Compound & Space group & Case & Method & Remark & Result & measured \\
\hline
Tb₂CI₂ & P3̄m1 & - & optB86b-vdW & - & formation energy -1.04 eV/atom & - \\
B-type Sc2O3 & C2/m & - & r²SCAN & - & density 4.14 g/cm³; energy above competing phases 66 meV/atom; cohesive energy 7.11 eV/atom & density 4.163 g/cm³ (monoclinic); Sc2O3 (Ia-3): cohesive energy 7.07 eV per atom (heats of formation) \\
La₃Ta₂N₆ & I4/mmm & - & r²SCAN, harmonic & - & lowest optical phonon at Γ (negative if imaginary) by r2SCAN 74 cm⁻¹; highest phonon at Γ without the LO shift by r2SCAN 712 cm⁻¹; lowest phonon among the waves that double the cell (negative if imaginary) by r2SCAN 46 cm⁻¹; most imaginary phonon (negative, or 0 if there is none) by r2SCAN 0 cm⁻¹; top of the phonon spectrum by r2SCAN 889 cm⁻¹; mean phonon frequency by r2SCAN 303 cm⁻¹ & - \\
Na2AsTe2 & P212121 & - & HSE06 & - & theoretical least direct gap 1.76 eV; theoretical band gap with spin-orbit coupling 1.62 eV & - \\
Sc₂CoCuSn₂ & P4̄m2 & - & r²SCAN, harmonic & - & top of the phonon spectrum by r2SCAN 240 cm⁻¹; lowest phonon among the waves that double the cell (negative if imaginary) by r2SCAN 69 cm⁻¹; ratio of the lowest phonon gap's upper edge to its lower (1 if there is no gap) by r2SCAN 1; root-mean-square displacement of Sn along one axis at 0 K by r2SCAN 0.0352 Å; mean frequency of Sn's vibrations by r2SCAN 128 cm⁻¹; mean force constant of Sn by r2SCAN 124 N/m & - \\
zircon-type scandium(III) phosphate & I4₁/amd & temperature: 300, grain: 20 & Boltzmann equation in PBEsol & - & mean lattice thermal conductivity at 300 K by the Boltzmann equation in PBEsol 15.75 W/(m K); lattice thermal conductivity in its worst direction at 300 K by the Boltzmann equation in PBEsol 13.04 W/(m K); ratio of the best direction's lattice thermal conductivity to the worst's at 300 K by the Boltzmann equation in PBEsol 1.62; mean width of the phonons, as a share of their frequency, at 300 K by the Boltzmann equation in PBEsol 1.23 %; share of the lattice thermal conductivity that is tunnelling between modes at 300 K by the Boltzmann equation in PBEsol 3.61 %; mean lattice thermal conductivity in grains of 20 nm at 300 K by the Boltzmann equation in PBEsol 7.11 W/(m K) & - \\
Y₃InO₆ & Ia3̄ & temperature: 300 & HSE06 & - & lattice thermal conductivity in its best direction at 300 K by the Boltzmann equation in HSE06 8.72 W/(m K); mean lattice thermal conductivity with one isotope of each element at 300 K by the Boltzmann equation in HSE06 8.76 W/(m K); share of the heat-carrying phonons' scattering that is by four-phonon collisions at 300 K by the Boltzmann equation in HSE06 2.8 %; free path beyond which half of the heat is carried at 300 K by the Boltzmann equation in HSE06 80.7 nm; lattice thermal conductivity along a at 300 K by the Boltzmann equation in HSE06 8.72 W/(m K); lattice thermal conductivity along b at 300 K by the Boltzmann equation in HSE06 8.72 W/(m K) & - \\
Sc4Zn & C2/m & (110) surface & PBEsol & - & surface energy 1.39 J/m2 & - \\
LiNb₂O₅ & Cmcm & - & r²SCAN & - & bulk modulus 133 GPa & - \\
Ni2P2O7 & C2/m & - & r²SCAN+U, with HSE06's ε∞ & - & static dielectric constant 8.2 & - \\
ScAsS & P2₁/m & - & r²SCAN & - & formation energy -1.52 eV/atom & - \\
AlGeO₃ & P3̄1m & - & HSE06 & - & theoretical band gap 4.99 eV & - \\
AlB2-type YB2 & P6/mmm & (10-11) surface & r²SCAN & - & surface energy 1.80 J/m2 & - \\
VSb₆O₁₂ & R3̄ & - & Meep, on r²SCAN & - & wire-grid extinction ratio at 365 nm 7.2 dB; wire-grid transmittance at 365 nm 81 % & - \\
La3Mo2O10 & P1 & - & Boltzmann equation in r²SCAN+U & - & share of the lattice thermal conductivity that is tunnelling between modes at 300 K by the Boltzmann equation in r2SCAN+U 16.85 %; mean width of the phonons, as a share of their frequency, at 300 K by the Boltzmann equation in r2SCAN+U 2.96 % & - \\
Hg₂Cd₂ZnTe₅ & I4̄m2 & - & r²SCAN & - & density 6.50 g/cm³; energy above competing phases 11 meV/atom; cohesive energy 2.00 eV/atom & - \\
SrAg₆Sn₂ & P4/mmm & - & r²SCAN & - & magnetic moment 0.00 μB/atom & - \\
Pd₅CdSb & P4/mmm & - & the Boltzmann equation for a metal (on r²SCAN's electron-phonon coupling, with PBEsol's spin-orbit correction) & - & mean free path of electrons at 300 K 21.7 nm; phonon-limited resistivity at 300 K in r2SCAN, with any correction for spin-orbit coupling 7.58 μΩ cm; resistivity at 300 K of a square wire 8 nm wide in r2SCAN, with any correction for spin-orbit coupling 19.9 μΩ cm; Drude lifetime of the electrons at 300 K in r2SCAN, with any correction for spin-orbit coupling 25.3 fs; ratio of the highest to the lowest resistivity by direction in r2SCAN, with any correction for spin-orbit coupling 1.22; phonon-limited resistivity at 300 K along the best direction in r2SCAN, with any correction for spin-orbit coupling 6.67 μΩ cm & - \\
Cu₅Si₂ & Cmcm & (1 9 1)-oriented surface & r²SCAN+rVV10 & - & work function 4.68 eV & - \\
Ac₅GaTe₄ & I4/m & - & r²SCAN+rVV10 & - & ratio of the second-greatest to the greatest of the three principal plasma energies 0.86; share of sunlight that a flat surface absorbs 63 %; transmittance of daylight through a film 10 nm thick 57 %; plasmonic quality −ε1/ε2 at 633 nm 0.00; reflectance at 633 nm 25 %; contrast of the reflectance between polarisations at 633 nm 1 points & - \\
La₅GaTe₄ & I4/m & - & PBEsol & - & bulk modulus 59 GPa & - \\
InGaS₃ & P6₁ & - & r²SCANh & without LO-TO splitting & highest zone-center phonon 384 cm-1 & - \\
BaCaSn & Pnma & temperature: 300, bands: hse06, carriers: electrons, doping: 19 & perturbation theory (r²SCAN) & - & electronic permittivity, as AMSET was given it 14.2 & - \\
TlTeI3 & P1 & - & strained cells' levels (r²SCAN, without spin-orbit coupling) & - & holes' deformation potential 1.0 eV & - \\